First-principles data

At the PBE level, monoclinic V<sub>2</sub>CrTa<sub>3</sub>C<sub>6</sub> (C2/m) shows a net magnetization of 0.1 μB per atom.
According to PBE+D3(BJ), trigonal InAuBr<sub>2</sub> (P3m1) has a volume of 29 Å^3/atom.
According to PBEsol, hexagonal MnRhGe (P-62m) has an a-axis length of 6.473 Å, a c of 3.538 Å, a mass per unit volume of 8.942 g cm⁻³ and an avg. NN distance r<sub>NN</sub> of 2.502 Å. In the lab, MnRhGe (P-62m) shows a = 6.55, c = 3.56 Å (C22 type).
At the MACE-MPA-0 (machine-learned potential) level, rhombohedral InScZnO<sub>4</sub> (R3m) shows a volume of 13 Å^3/atom.
At the rev-vdW-DF2 level, In2SeS (P-6m2) shows an E<sub>f</sub> of -0.6 eV per atom.
According to SevenNet-0+D3(BJ) (machine-learned potential), cubic BaFCl (F-43m) (4 GPa) has a lowest q = 0 optical phonon frequency ν<sub>opt</sub> (minus sign if imaginary) of 129.8 cm^-1.
At the rev-vdW-DF2 level, orthorhombic AlBN<sub>2</sub> (Pmma) shows a lowest q = 0 optical phonon frequency ν<sub>opt</sub> (minus sign if imaginary) of -69.37 cm^-1.
At the HSE06 level, orthorhombic HfTi<sub>2</sub>NbO<sub>8</sub> (Imm2) shows a calculated energy gap of 0.0 eV.